First-principles data

r2SCAN predicts that defect chalcopyrite Al₂CdS₄ (I4̄) (300 K) has a phononic part of the thermal conductivity for heat flow along the crystallographic a axis of 6.9 W/mK, a κ_L,b of 6.9 W/mK and a c-axis phonon thermal conductivity k_ph of 6.4 W/mK.